crystal  space group  functional  result
La4Ag3Au  #25  DFT-r2SCAN  unscreened plasma energy of free electrons 3.22 eV; least unscreened plasma energy over polarisations 3.11 eV; lowest plasmon 11.04 eV; plasmonic quality −ε1/ε2 at 633 nm 0.89; sunlight absorbed by an opaque piece 38 %; daylight through a 10 nm film 44 %
Sb3Se2  #166  r²SCAN+rVV10  unscreened plasma energy of free electrons 4.14 eV; lowest plasmon 17.18 eV; sunlight absorbed by an opaque piece 45 %; daylight through a 10 nm film 11 %; width of hyperbolic range 0.00 eV; mean interband ε2 from 800 to 2500 nm 17
Ac5TlAl5  #187  DFT-r2SCAN  unscreened plasma energy of free electrons 2.33 eV; lowest plasmon 11.28 eV; plasmonic quality −ε1/ε2 at 633 nm 0.07; sunlight absorbed by an opaque piece 38 %; daylight through a 10 nm film 17 %; width of hyperbolic range 0.00 eV
Cu2ScTe3  #12  r²SCAN+rVV10  unscreened plasma energy of free electrons 2.54 eV; least unscreened plasma energy over polarisations 1.80 eV; lowest plasmon 16.05 eV; sunlight absorbed by an opaque piece 64 %; daylight through a 10 nm film 45 %; width of hyperbolic range 0.00 eV
Sc2MgIr2  #71  DFT-r2SCAN  unscreened plasma energy of free electrons 3.95 eV; least unscreened plasma energy over polarisations 3.40 eV; lowest plasmon 10.95 eV; sunlight absorbed by an opaque piece 46 %; daylight through a 10 nm film 27 %; width of hyperbolic range 0.00 eV
Ca3Zn8Ga3  #71  DFT-r2SCAN  unscreened plasma energy of free electrons 4.72 eV; least unscreened plasma energy over polarisations 4.07 eV; lowest plasmon 12.68 eV; plasmonic quality −ε1/ε2 at 633 nm 0.54; sunlight absorbed by an opaque piece 28 %; daylight through a 10 nm film 18 %
ZrW14Mo  #65  DFT-r2SCAN  unscreened plasma energy of free electrons 6.61 eV; least unscreened plasma energy over polarisations 6.48 eV; lowest plasmon 15.64 eV; plasmonic quality −ε1/ε2 at 633 nm 0.02; sunlight absorbed by an opaque piece 37 %; daylight through a 10 nm film 18 %
rhodium vanadate  #65  DFT-r2SCAN  unscreened plasma energy of free electrons 2.79 eV; least unscreened plasma energy over polarisations 2.45 eV; lowest plasmon 10.06 eV; sunlight absorbed by an opaque piece 62 %; daylight through a 10 nm film 44 %; width of hyperbolic range 0.00 eV
Mg2Rh4Pt2B  #139  DFT-r2SCAN  unscreened plasma energy of free electrons 5.08 eV; least unscreened plasma energy over polarisations 5.03 eV; lowest plasmon 16.58 eV; plasmonic quality −ε1/ε2 at 633 nm 0.52; sunlight absorbed by an opaque piece 30 %; daylight through a 10 nm film 24 %
Nb6MoRh  #139  DFT-r2SCAN  unscreened plasma energy of free electrons 5.74 eV; least unscreened plasma energy over polarisations 4.73 eV; lowest plasmon 10.76 eV; plasmonic quality −ε1/ε2 at 633 nm 0.30; sunlight absorbed by an opaque piece 32 %; daylight through a 10 nm film 16 %
ZrPtAg  #107  DFT-r2SCAN  unscreened plasma energy of free electrons 4.29 eV; least unscreened plasma energy over polarisations 4.12 eV; lowest plasmon 11.49 eV; interband onset 0.74 eV; sunlight absorbed by an opaque piece 53 %; daylight through a 10 nm film 26 %
Ca2NiCoN2  #136  DFT-r2SCAN  unscreened plasma energy of free electrons 2.74 eV; least unscreened plasma energy over polarisations 0.58 eV; lowest plasmon 10.93 eV; sunlight absorbed by an opaque piece 59 %; daylight through a 10 nm film 44 %; width of hyperbolic range 0.15 eV
Ni6InAl  #123  DFT-r2SCAN  unscreened plasma energy of free electrons 4.28 eV; least unscreened plasma energy over polarisations 4.13 eV; plasmonic quality −ε1/ε2 at 633 nm 0.53; sunlight absorbed by an opaque piece 34 %; daylight through a 10 nm film 23 %; mean interband ε2 from 800 to 2500 nm 51
Ba3Pt2As4  #12  r²SCAN+rVV10  unscreened plasma energy of free electrons 2.28 eV; least unscreened plasma energy over polarisations 1.25 eV; lowest plasmon 12.14 eV; sunlight absorbed by an opaque piece 59 %; daylight through a 10 nm film 32 %; width of hyperbolic range 0.05 eV
La6AgGa5  #71  DFT-r2SCAN  unscreened plasma energy of free electrons 2.26 eV; least unscreened plasma energy over polarisations 2.02 eV; lowest plasmon 12.21 eV; plasmonic quality −ε1/ε2 at 633 nm 0.20; sunlight absorbed by an opaque piece 39 %; daylight through a 10 nm film 21 %
HfTi5  Immm  DFT-r2SCAN  unscreened plasma energy of free electrons 2.42 eV; least unscreened plasma energy over polarisations 2.28 eV; lowest plasmon 8.96 eV; sunlight absorbed by an opaque piece 41 %; daylight through a 10 nm film 18 %; width of hyperbolic range 0.00 eV
Ag3SnTe3  #148  r²SCAN+rVV10  unscreened plasma energy of free electrons 2.22 eV; least unscreened plasma energy over polarisations 1.58 eV; lowest plasmon 13.46 eV; sunlight absorbed by an opaque piece 57 %; daylight through a 10 nm film 24 %; width of hyperbolic range 0.00 eV
Ti2Co2Ga  #127  DFT-r2SCAN  unscreened plasma energy of free electrons 3.51 eV; least unscreened plasma energy over polarisations 3.11 eV; lowest plasmon 16.17 eV; sunlight absorbed by an opaque piece 41 %; daylight through a 10 nm film 15 %; width of hyperbolic range 0.00 eV
CaLa2YAs4  P2/m  r²SCAN+rVV10  unscreened plasma energy of free electrons 2.62 eV; least unscreened plasma energy over polarisations 2.49 eV; lowest plasmon 10.49 eV; sunlight absorbed by an opaque piece 65 %; daylight through a 10 nm film 55 %; width of hyperbolic range 0.00 eV
CaHf4N5  #166  DFT-r2SCAN  unscreened plasma energy of free electrons 5.67 eV; least unscreened plasma energy over polarisations 3.15 eV; lowest plasmon 2.62 eV; width of clear window above plasmon 0.19 eV; plasmonic quality −ε1/ε2 at 633 nm 5.8; sunlight absorbed by an opaque piece 25 %
LaRh12B6  #166  DFT-r2SCAN  unscreened plasma energy of free electrons 3.20 eV; least unscreened plasma energy over polarisations 3.05 eV; lowest plasmon 10.64 eV; plasmonic quality −ε1/ε2 at 633 nm 0.08; sunlight absorbed by an opaque piece 38 %; daylight through a 10 nm film 19 %
MgVB3  #63  DFT-r2SCAN  unscreened plasma energy of free electrons 3.04 eV; least unscreened plasma energy over polarisations 1.76 eV; lowest plasmon 21.64 eV; sunlight absorbed by an opaque piece 48 %; daylight through a 10 nm film 24 %; width of hyperbolic range 0.00 eV
MgTiPd14  #123  DFT-r2SCAN  unscreened plasma energy of free electrons 4.21 eV; least unscreened plasma energy over polarisations 3.76 eV; lowest plasmon 7.90 eV; plasmonic quality −ε1/ε2 at 633 nm 0.53; sunlight absorbed by an opaque piece 30 %; daylight through a 10 nm film 18 %
Ca2NiPt3Al4  #115  DFT-r2SCAN  unscreened plasma energy of free electrons 4.36 eV; least unscreened plasma energy over polarisations 3.53 eV; lowest plasmon 14.52 eV; plasmonic quality −ε1/ε2 at 633 nm 0.79; sunlight absorbed by an opaque piece 30 %; daylight through a 10 nm film 31 %
ScCo8  #139  DFT-r2SCAN  unscreened plasma energy of free electrons 4.31 eV; least unscreened plasma energy over polarisations 4.12 eV; lowest plasmon 12.05 eV; plasmonic quality −ε1/ε2 at 633 nm 0.26; sunlight absorbed by an opaque piece 35 %; daylight through a 10 nm film 19 %
YZr2Zn3  #123  DFT-r2SCAN  unscreened plasma energy of free electrons 2.82 eV; least unscreened plasma energy over polarisations 2.51 eV; lowest plasmon 14.39 eV; sunlight absorbed by an opaque piece 47 %; daylight through a 10 nm film 20 %; width of hyperbolic range 0.00 eV
Ca3La3Ni4  #38  DFT-r2SCAN  unscreened plasma energy of free electrons 2.09 eV; least unscreened plasma energy over polarisations 1.89 eV; lowest plasmon 10.60 eV; plasmonic quality −ε1/ε2 at 633 nm 0.24; sunlight absorbed by an opaque piece 40 %; daylight through a 10 nm film 25 %
La3Pt8Ga  #160  DFT-r2SCAN  unscreened plasma energy of free electrons 3.01 eV; least unscreened plasma energy over polarisations 2.95 eV; lowest plasmon 12.03 eV; sunlight absorbed by an opaque piece 45 %; daylight through a 10 nm film 19 %; width of hyperbolic range 0.00 eV
Ca3Pd20Si6  #225  DFT-r2SCAN  unscreened plasma energy of free electrons 3.19 eV; lowest plasmon 15.30 eV; plasmonic quality −ε1/ε2 at 633 nm 0.47; sunlight absorbed by an opaque piece 42 %; daylight through a 10 nm film 34 %; mean interband ε2 from 800 to 2500 nm 31
RuRh5  #123  DFT-r2SCAN  unscreened plasma energy of free electrons 8.37 eV; least unscreened plasma energy over polarisations 7.28 eV; lowest plasmon 9.31 eV; plasmonic quality −ε1/ε2 at 633 nm 1.1; sunlight absorbed by an opaque piece 17 %; daylight through a 10 nm film 9 %
CdP3  #59  DFT-r2SCAN  unscreened plasma energy of free electrons 4.14 eV; least unscreened plasma energy over polarisations 0.34 eV; lowest plasmon 2.10 eV; interband onset 0.80 eV; width of clear window above plasmon 0.00 eV; sunlight absorbed by an opaque piece 58 %
Hf2TaFe  #123  DFT-r2SCAN  unscreened plasma energy of free electrons 4.81 eV; least unscreened plasma energy over polarisations 3.62 eV; lowest plasmon 18.99 eV; plasmonic quality −ε1/ε2 at 633 nm 0.17; sunlight absorbed by an opaque piece 40 %; daylight through a 10 nm film 26 %